First-principles data

Neutral sulfur on the selenium site in a sheet of SnSSe (24-atom cell) was studied in HSE, where its theoretical widest gap in the density of states around EF equals 1.962 eV and its theoretical energy gap between occupied and unoccupied states equals 1.962 eV.